We ran ωB97M-V//ωB97X-D3(BJ) on gaseous VCl3(NiPr2) (name: trichloro(diisopropylamido)vanadium) (remark: not checked against measurements; the double hybrid and the other functionals disagree; the ion is at best metastable) and found that its adiabatic ionization energy is 8.29 eV.
We ran PBE0-D3(BJ)//ωB97X-D3(BJ) on gaseous Co(EtCp)(OH) (name: (ethylcyclopentadienyl)(hydroxo)cobalt) (remark: not checked against measurements; a ground state's spin is unsure) and found that its adiabatic ionization energy is 7.62 eV.
We ran ωB97M-V//ωB97X-D3(BJ) on gaseous WI6 (name: tungsten hexaiodide) (remark: not checked against measurements; the neutral has a lower form) and found that its adiabatic ionization energy (the cation is rearranged) is 7.05 eV.
We ran CCSD(T)//ωB97X-D3(BJ) on gaseous TeCl(NMe2) (name: chloro(dimethylamido)tellurium) (remark: not checked against measurements; the ion is at best metastable) and found that its adiabatic ionization energy is 7.90 eV.
When gaseous TeH(OtBu) (name: (tert-butoxo)hydridotellurium) is calculated with ωB97M-V//ωB97X-D3(BJ) (remark: not checked against measurements; the ion is at best metastable), the adiabatic ionization energy is 7.97 eV.